Calculated properties

Task: estimate the HISS+SOC result for tetragonal Al6AgBa (P4/mmm, #123).
Answer: calculated band gap 0.00 eV

Q: What does DD-r2SCANH give for trigonal Mg3STe2 (P-3m1, #164) (biaxially strained by +2% in the (10-10) plane, cell otherwise fixed)?
A: The calculated band gap is 1.49 eV.

Task: estimate the M08-HX result for rhombohedral AgSr2O2Br (R-3m, #166).
Answer: calculated band gap 6.46 eV

Q: What does HSE06 hybrid DFT give for HfZr3N2 (Amm2)?
A: The calculated band gap is 0.00 eV.

Task: estimate the r2SCAN+rVV10 result for orthorhombic MgSr2As2 (Cmc21, #36).
Answer: calculated band gap 1.56 eV

Q: What does r2SCAN+D3(BJ)-ATM give for cubic GaInKNaF6 (F-43m, #216)?
A: The calculated band gap is 4.40 eV.

Task: estimate the DFT (PBEsol) result for tetragonal GaRhV2 (P4/mmm, #123).
Answer: calculated band gap 0.00 eV

Task: estimate the evGW0@r2SCAN result for PtS (P42/mmc) (+2% uniaxial strain along [100]).
Answer: calculated band gap 1.38 eV
When unstrained PtS (P42/mmc) is measured, the band gap is 0.64 eV (thermal gap).